O at the N position (O_N) (next to 3 Al and 1 Sc) in monoclinic Sc3GaAl2N6 (Cm) (8.33% O doping) was studied in r2SCAN+rVV10, where its computed width of the largest electronic gap close to EF equals 2.344 eV and its computed gap between the highest occupied and lowest unoccupied levels equals 0.000 eV.